Calculated properties

* triclinic Sb$_{2}$SeTe$_{2}$ [P$\bar{1}$], Sb$_{Te}^{0}$ (site 1 of 3), 30-atom host supercell, chemical potentials taken from the elemental phases: r2SCAN+D3(BJ) defect formation energy 0.82 eV
* IrPt7 [Fm-3m], neutral H interstitial, 32-atom cell, Ir-rich: HSE06 (remark: doubtful: it includes the strain energy of another functional's geometry) defect formation energy 0.37 eV
* monoclinic Sn$_{2}$PtS$_{6}$ [C2/m], atomically thin sheet, 2-layer stack: r2SCAN+rVV10 electron affinity 4.91 eV
* orthorhombic SrMgPd [Pnma], (100)-oriented surface, 7.5 Å slab: mBEEF mean density of states in a window of roughly ±0.2 eV centred on E$_{F}$ 0.419 states/eV per atom
* GaN, Cl$_{N}$, dopant: Cl, 5.56%: LDA net spin magnetic moment per cell 0.000 μB, largest atomic spin magnetic moment 0.000 μB
* WAlN2 [P3m1], neutral Al vacancy (site 1 of 2), 32-atom cell, from the pure elements: PBEsol defect formation energy 5.32 eV
* monoclinic Mg$_{2}$SnGeN$_{4}$ [Pc], V$_{Sn}^{0}$, calculated in a cell of 32 atoms: r2SCAN+D3(BJ) net spin magnetic moment per cell 4 μB, largest atomic spin magnetic moment 0.585 μB
* tetragonal Sr$_{2}$SnO$_{4}$ [P4$_{2}$/ncm], Fe$_{Sn}$, on 1 of 4 sublattice sites: HSE06 (remark: doubtful) substitution energy E$_{sub}$ 1.31 eV
* Nb3S4 [P63/m], As substituting for Nb, 1 in 12: r2SCAN substitution energy E$_{sub}$ 4.05 eV
* Ti6PtTe2 [P-62m], neutral Te vacancy, 27-atom cell: r2SCAN mean density of states in a window of roughly ±0.4 eV centred on E$_{F}$ 0.978 states/eV per atom
* orthorhombic In$_{2}$AlP$_{3}$ [C222$_{1}$], Hg$_{In}$ (site 1 of 2), on 1 of 8 sublattice sites: r2SCAN+rVV10 (remark: doubtful: it includes the strain energy of another functional's geometry) substitution energy E$_{sub}$ 1.88 eV
* rhombohedral LiLa$_{2}$FeO$_{6}$ [R$\bar{3}$], In$_{Li}$, on 1 of 4 sublattice sites: r2SCAN+rVV10 (remark: not the ground state) net spin magnetic moment per cell 12 μB, largest atomic spin magnetic moment 2.758 μB
* orthorhombic YScAl$_{2}$O$_{6}$ [Pmn2$_{1}$]: HSE06 G$_{VRH}$ 126.3 GPa, Young's modulus E in the Hill approximation 317.7 GPa, enthalpy of mixing ΔH$_{mix}$ from the Pnma end members ScAlO$_{3}$ and YAlO$_{3}$ 14.43 meV/atom, ν (Hill average) 0.258, polycrystalline longitudinal sound velocity 8.938 km/s, polycrystalline shear wave velocity 5.103 km/s
* orthorhombic Fr$_{2}$NiH$_{2}$F$_{2}$ [Fmmm]: HSE06 average distance between each F atom and its closest neighbour 1.848 Å
* Mg3Ga2O6 [R3m], neutral Ga vacancy (5-fold site), 33-atom cell, from the pure elements: HSE06 (remark: doubtful: it includes the strain energy of another functional's geometry) defect formation energy 10.10 eV
* Heusler MnCo$_{2}$Si, Ta$_{Co}$, on 1 of 16 sublattice sites: r2SCAN substitution energy E$_{sub}$ 2.32 eV